1. BaPtIrGe2 (I-4m2, No. 119), neutral vacancy on the Ge sublattice (VGe), 25-site supercell: DFT-HSE06 D(E) averaged from about 0.4 eV below to about 0.4 eV above E_F 0.266 states/eV per atom